{"compound": "Zr2Al2O7 with an amorphous structure", "system": "reaction Zr-O + H2O → Zr-OH + H-O of one molecule with one Zr-O bond, attack at the Zr of one ZrO8 unit, 2.06 Å bond taken as typical, leaving O shared by 3 Zr at 111° and 121° to this bond", "method": "r2SCAN on r2SCAN+rVV10 geometries", "remark": "barely checked against measurements; a learned potential made the glass; other bonds change too; probably about 0.2 eV too low, to judge by coupled cluster on molecules; the search is unsure in glasses with a metal; the highest of 2 saddles; the attacked bond doesn't fully break; a higher saddle may lie on the way", "energy of the transition state with respect to the separated reactants (free molecule and glass) [eV]": 2.19}
{"compound": "single V vacancy on VSi2(11-20) (C40 structure, Si/V termination)", "system": "bulk-terminated, minimum-surface-energy termination", "method": "DFT (PBEsol)", "remark": "the same calculation in r2SCAN missed its lab check on pure metals' adatoms; a lower form of the defect may exist; may include the magnetism of the slab's underside; uses lower magnetic states in which it wasn't relaxed; this ideal face wouldn't be stable in equilibrium", "hopping barrier across [001] [eV]": 2.33, "activation energy for diffusion perpendicular to [001] (formation + migration), stoichiometric crystal at 300 °C [eV]": 2.54}
{"compound": "InGaZnO4 (amorphous, quench rate = 3 K/ps)", "system": "96 O atoms, no defects, quench #8", "method": "DFT (r2SCAN)", "remark": "not checked against measurements; a learned potential made the glass", "mean initial-state 1s binding energy of the 4 O atoms bound to 2 In and 1 Zn minus that of all O atoms [eV]": -0.43, "mean initial-state 1s binding energy of the 6 O atoms bound to 2 In and 2 Zn minus that of all O atoms [eV]": -0.03, "mean initial-state 1s binding energy of the 5 O atoms bound to 3 In and 1 Ga minus that of all O atoms [eV]": 0.28, "mean initial-state 1s binding energy of the 4 O atoms bound to 3 In and 1 Zn minus that of all O atoms [eV]": -0.01, "mean initial-state 1s binding energy of the 7 O atoms bound to 1 In and 2 Ga minus that of all O atoms [eV]": -0.09, "mean initial-state ΔE_B(O 1s) of the 5 atoms bonded to 1 In, 2 Ga and 1 Zn (vs. mean of all O) [eV]": 0.34}
{"compound": "monoclinic hafnium oxide", "system": "W_Hf", "method": "DFT (r2SCAN)", "remark": "the spin is unsure", "μ_W in the PAW sphere at defect charge state q = -1 [μ_B]": 0.91}
{"compound": "t-phase (P42/nmc) HfO2 with Al and Y dopants on 6.25% and 6.25% of the cation sites and compensating vacancies on 3.12% of the O sublattice", "system": "fully relaxed, single Hf28Al2Y2O62 SQS", "method": "hybrid DFT (HSE06)", "remark": "not checked against measurements; the tetragonal cell is distorted, and is tetragonal only on average", "calculated E_gap (counting any defect levels) [eV]": 5.9}
{"compound": "orthorhombic nickel monosilicide (NiSi)", "space_group": "Pnma, No. 62", "system": "Cu solute, rich limits from the elemental reference phases or the onset of spontaneous vacancy formation, neglecting secondary compound phases", "method": "PBEsol on r2SCAN geometries", "remark": "not checked against measurements", "equilibrium interstitial diffusion activation energy Q in the Ni-rich limit, measured from its lowest-energy site [eV]": 3.17, "equilibrium interstitial diffusion activation energy Q in the Si-rich limit, measured from its lowest-energy site [eV]": 3.09}
{"compound": "N-doped amorphous In-Zn-O (one N_O, In:Zn = 2:1)", "system": "O site, d(In–O) = 2.09, 2.09, 2.12 Å in the defect-free cell", "method": "DD-PBE0", "remark": "a learned potential made the glass; not checked against measurements, and a related check on crystals missed; a single hole may be bound too weakly; one site in one model; includes a lasting rearrangement of the glass", "effective correlation energy U_eff [eV]": -0.22}
{"compound": "CH3CCHC(ads) → CH2CCHC(ads) + H(ads) on the Rh(111) surface", "method": "RPBE//rev-vdW-DF2", "remark": "not checked against measurements", "surface reaction energy ΔE, each adsorbate in its own cell [eV]": -0.03}
{"compound": "the gas-phase ion-pair formation e⁻ + POBr3 → PBr3⁺ + O⁻ + e⁻", "method": "CCSD(T)//ωB97X-D3(BJ)", "remark": "not checked against measurements", "thermodynamic threshold (T = 0 K) [eV]": 13.05}
{"compound": "In + Os system (two neutral atoms in free space)", "system": "lowest-energy electronic solution found, head-on encounter, energy as E_CM", "method": "scalar-relativistic CCSD(T)", "remark": "not checked against measurements; lacks spin-orbit coupling, which matters here", "minimum interatomic separation R_min in a collision at 10 eV [angstrom]": 1.765, "minimum interatomic separation R_min in a collision at 100 eV [angstrom]": 1.243}
{"compound": "Ni(CH3CH(CH3)NC(CH3)NC(CH3)CH3)(iPr-amd) adsorbed on Al/Ni-terminated NiAl(110)", "system": "iPr-amd: N,N'-diisopropylacetamidinate", "method": "optB88-vdW//rev-vdW-DF2", "remark": "the same calculation in rev-vdW-DF2 missed its lab check; some starts fell apart, so it may be short-lived", "energy of formation from Ni(s), CH4(g), NH3(g) and H2(g) [eV]": 12.09}
{"compound": "reaction Ir(MeCp)(chd)* → Ir(cyclo[CH2CHCHCHCHCH])(MeCp)* + H* on Ir(111) precovered with 5.6 NH per nm²", "system": "1.61 nm² cell, chd: 1,3-cyclohexadiene", "method": "RPBE//rev-vdW-DF2", "remark": "the layer has a lower arrangement that the search missed; the search may have missed a lower arrangement of the layer; it binds differently on the clean surface", "change in transition-state energy from the clean surface, with both energies relative to the gas [eV]": 1.40}
{"compound": "(111) face of germanium capped with hydrogen atoms", "system": "reaction SiHCl3(g) + H* → SiHCl2* + HCl(g) (exchange with a surface group; the two bonds swap partners) at a surface Ge atom, lateral cell area of 1.25 nm²", "method": "HSE06-D3(BJ)//r2SCAN+rVV10", "remark": "not checked against measurements", "E_ads before reaction (negative = bound) [eV]": -0.40, "E(separated products) − E(separated reactants) [eV]": 0.20, "E(adsorbed products) − E(separated reactants), before desorption [eV]": -0.04, "desorption energy of the gaseous product [eV]": 0.24}
{"compound": "gas-phase ion-pair formation e⁻ + MoCp(CO)(NO) → Mo(CO)(NO)⁺ + Cp⁻ + e⁻", "method": "ωB97M-V//ωB97X-D3(BJ)", "remark": "not checked against measurements; the double hybrid and the other functionals disagree; spin-contaminated", "thermodynamic threshold (T = 0 K) [eV]": 9.68}
{"compound": "amorphous In-Ga-Zn-O (In:Ga:Zn = 1:3:2)", "system": "Zn atom (bonded to 5 O; 3.87 Å from the defect) at an O vacancy holding one H (charge -1; as H on metal; the missing O was bonded to 2 In and 1 Ga; nearest metals Ga at 1.8 Å, In at 1.8 Å, In at 2.0 Å, Ga at 3.2 Å and Ga at 3.2 Å)", "method": "DFT (r2SCAN)", "remark": "not checked against measurements; a learned potential made the glass; it may ionize in a larger cell; metals trap two of the electrons, and in HSE06 such forms are almost never as stable as charge +1; without the cell's charged background, about 0.2 eV higher per unit of positive charge; with the core hole its sign may differ", "Zn 1s binding energy shift in the initial-state approximation, relative to the Zn mean in the pristine film [eV]": -0.31, "Zn 1s binding energy shift in the initial-state approximation, relative to the same atom without the defect [eV]": -0.03}
{"compound": "rhombohedral Sb2Te3", "space_group": "R-3m", "system": "Cl on Te's site, on the 3a site with 6 Sb neighbours at a mean 3.17 Å", "method": "DD-RSH-CAM + a hydrogenic model with r2SCAN's band mass", "remark": "an unsure finite-size correction; spin-orbit coupling matters here, and is left out; this method missed its lab check", "ε(1+/0) − E_v [eV]": 0.28, "E_c − ε(1+/0) [eV]": 0.00}
{"compound": "gaseous Ir(acac)2", "system": "name: bis(acetylacetonato)iridium", "method": "r2SCAN-D4//ωB97X-D3(BJ)", "remark": "not checked against measurements; an electronic state is unsure", "IE_v [eV]": 6.76, "IP_ad [eV]": 6.55}
{"compound": "amorphous Ta2O5 with 4.7 OH per nm², carrying the product of Mo(CO)6 → Mo(CO)5* + CO", "system": "H2 adsorbed, 1.27 nm² cell, gas at 10 Pa", "method": "transition-state theory on optB88-vdW//r2SCAN+rVV10", "remark": "not checked against measurements; one patch of a glass that a learned potential made; the slab has a lower form", "log10 of the equilibrium fractional coverage by the intact molecule at 250 °C, ignoring reactions": -6.8}
{"compound": "TiRuSi", "space_group": "Ima2", "system": "r2SCAN structure, axes c < a < b", "method": "HSE06 + Boltzmann transport with a constant mean free path", "remark": "the same calculation in r2SCAN missed its lab check; a component's sign depends on the scattering that is assumed; so anisotropic that a polycrystal's value can lie far from the mean", "ordinary Hall coefficient for B ∥ a and ω_cτ ≪ 1 at 295 K (R_H < 0 for electrons) [×10⁻¹⁰ m³/C]": -7.87, "ordinary R_H at 295 K (H ∥ b, low-field limit, negative if electron-like) [×10⁻¹⁰ m³/C]": 9.68, "ordinary part of the weak-field Hall coefficient at 295 K for H//c (R_H < 0 if electron-like) [×10⁻¹⁰ m³/C]": -17.1, "low-field ordinary Hall constant at 295 K, averaged over field directions (positive if hole-like) [×10⁻¹⁰ m³/C]": -5.09}
{"compound": "methylated amorphous SiO2 (a model of SiOCH), with 2.8 Si-CH3 and 1.4 OH per nm²", "system": "(diisopropylamino)silane adsorbed, 1.45 nm² cell", "method": "transition-state theory on HSE06-D3(BJ)//r2SCAN+rVV10", "remark": "not checked against measurements; one patch of a glass that a learned potential made; the slab may have a lower form", "Arrhenius E_a for molecular desorption at 250 °C [eV]": 0.70, "common logarithm of k_des in s⁻¹ for the molecularly adsorbed species leaving intact at 150 °C": 10.4, "common logarithm of k_des in s⁻¹ for the molecularly adsorbed species leaving intact at 250 °C": 12.0, "common logarithm of k_des in s⁻¹ for the molecularly adsorbed species leaving intact at 350 °C": 13.1}
{"compound": "an isolated pair of neutral Ti and Pb atoms", "system": "lowest electronic state found, positive if the Pb end is positive", "method": "scalar-relativistic r2SCAN", "dipole moment at R = 2.2 Å [D]": -3.36, "dipole moment at R = 2.4 Å [D]": -1.86}
{"compound": "CHC(O)O(ads) → CC(O)O(ads) + H(ads) on the Mo(110) surface", "method": "rev-vdW-DF2", "transition-state C–H bond length for the bond being broken [angstrom]": 1.51, "absolute value of the transition-state imaginary frequency, frozen slab [1/cm]": 1065, "Bader charge on the adsorbate in the transition state (net) [e]": -1.87, "change in forward activation energy on including zero-point energy [eV]": -0.14}
{"compound": "N-doped amorphous In-Ga-O (one N_O, In:Ga = 1:2)", "system": "O site, d(O–Ga) = 1.93, 1.95, 1.97 Å and d(O–In) = 2.15 Å in the defect-free cell", "method": "HISS", "remark": "a learned potential made the glass; not checked against measurements, and a related check on crystals missed; a single hole may be bound too weakly; one site in one model; may include the glass's own relaxation; includes a lasting rearrangement of the glass", "effective correlation energy U_eff [eV]": 0.43}
{"compound": "formation of the Cl⁺ fragment ion from gaseous WCl4(NH2)⁺ by neutral loss of WCl3(NH2)", "method": "ωB97M-V//ωB97X-D3(BJ)", "remark": "not checked against measurements", "fragmentation energy at 0 K [eV]": 7.70}
{"compound": "pristine RuAl(110)", "system": "I atom (bonded to 2 Ru of the surface) of reacted SiH2I2 (split into SiH (on Ru), H (on Ru), I (on Ru) and I (on Al and Ru)), surface coverage 1.00 nm⁻²", "method": "RPBE ΔSCF on r2SCAN+rVV10 geometries", "remark": "not checked against measurements; other products may be lower", "chemical shift of the iodine 3d5/2 binding energy relative to iodine bonded to silicon in SiH2I2 vapour, corrected by adding the work function of the adsorbate-free surface [eV]": -2.34}
{"compound": "PH3 on free-standing monolayer MoS2 with 1/16 of the top-layer S atoms removed", "system": "molecular adsorption, coverage 0.72 nm⁻²", "method": "RPBE-D3//r2SCAN+rVV10", "remark": "not checked against measurements", "adsorption energy, negative when adsorption is favourable [eV]": -0.27}
{"compound": "pristine TiN(100)", "system": "reaction [CH3O]* + Ru(tmm)(CO)3 → [CH3O]Ru(tmm)(CO)2* + CO (Ru(tmm)(CO)3 = tricarbonyl(trimethylenemethane)ruthenium) at a full inhibitor layer of trimethoxy(propyl)silane (bound by Si(nPr)(OMe)3 → SiC5H13O2* + CH3O*; 1.7 per nm²), slab cell with a surface area of 1.78 nm²", "method": "optB88-vdW//r2SCAN+rVV10", "remark": "not checked against measurements; the separated products may be too high", "E(separated products) − E(separated reactants) [eV]": 1.07}
{"compound": "(CH3)2AlCl adsorbed on unterminated TaC(100)", "system": "molecular adsorption, coverage 0.78 nm⁻²", "method": "rev-vdW-DF2", "remark": "the same calculation in r2SCAN+rVV10 missed its lab check; counts from the monomer, though the vapour can be largely dimers", "adsorption energy, negative when adsorption is favourable [eV]": -2.10}
{"compound": "FE BaTiO3 (tetragonal, P4mm, (001) orientation) between the Ru-terminated faces of two RuAl(001) electrodes shorted together", "system": "16 cation planes thick, ending in TiO2 below and BaO above, CsCl-type RuAl strained to fit the film, abrupt single-domain model, polarized away from the top interface", "method": "PBEsol on r2SCAN+rVV10 geometries", "remark": "the same calculation in HSE06 missed its lab check; the electrode is strained by up to 5.9%; carriers spilled into the film in r2SCAN+rVV10, so barriers and fields reflect a pinned band edge, not the interface", "n-type SBH (polarization away from the interface) [eV]": -0.12, "electron barrier height for polarization directed toward the interface [eV]": -0.09, "p-type SBH (polarization away from the interface) [eV]": 1.95, "depth of the valence-band maximum below the electrode Fermi level (P toward the interface) [eV]": 1.92}
{"compound": "Ti-site-substituted BaTiO3 in the perovskite structure (6 Sn per 8 f.u.)", "system": "SG P4mm, 1 SQS cell, unstressed", "method": "DD-PBE0 on r2SCAN+rVV10 geometries", "remark": "not checked against measurements", "calculated E_gap [eV]": 3.8}
{"compound": "Si0.5Ge0.5(100)-(2×1), with one H on each dimer atom, then modified (H replaced by F: 4.9 per nm²)", "system": "recoil ejection of SiF3 from the surface, kick along the outward normal to the group SiF3 as a whole, which has 1 Si-Ge bond to the surface and whose Si lies 0.89 Å below the highest atom, 1.22 nm² cell at 0 K, one trajectory after a recoil of 4.057 eV", "method": "r2SCAN molecular dynamics", "maximum restoring force on SiF3 [eV/Å]": 2.04, "upward displacement of the SiF3 at maximum restoring force [angstrom]": 0.80, "ejection angle from the surface normal as the SiF3 clears the surface [degrees]": 29, "E_trans,∥(SiF3) on clearing the surface [eV]": 0.10, "KE_rot + KE_vib of SiF3 as it clears the surface [eV]": 0.06, "instantaneous kinetic energy of the substrate atoms as the SiF3 breaks clear [eV]": 0.17}
{"compound": "the Σ3 (22-1)/(001)[1-10] asymmetric tilt grain boundary in fluorite NiSi2", "method": "DFT (r2SCAN)", "remark": "not checked against measurements", "ideal work of separation [J/m^2]": 2.44}